Calculated properties

Within RPBE//r²SCAN+rVV10, the reaction Al(CH3)3(g) + H* → Al(CH3)2* + CH4(g) (exchange with a surface group; the molecule's C atom bonds to the surface group's H atom, and the rest of the molecule stays on the surface) at a surface N adatom on H-covered GaN(0001)-2×2 with N adatoms (1.05 nm² cell) (remark: not checked against measurements) is found to have an adsorption energy before reaction (negative if bound) of 0.03 eV, a reaction energy (from the separated reactants to the separated products) of -0.87 eV, a reaction energy (from the separated reactants to the adsorbed products, before desorption) of -0.75 eV and a desorption energy of the gaseous product of -0.12 eV. Within LAK on r²SCAN geometries, an O atom (bonded to 3 In and 1 Zn; 3.62 Å from the defect) at an O vacancy (charge +2; the missing O was bonded to 1 In, 1 Ga and 1 Zn; nearest metals Ga at 2.1 Å, Zn at 2.1 Å, In at 2.3 Å, In at 3.7 Å and In at 3.8 Å) in amorphous oxide with a metal composition of In:Ga:Zn = 2:1:1 (remark: such values missed their lab check; a learned potential made the glass) is found to have a quadrupole coupling C_Q of ¹⁷O of 2.93 MHz.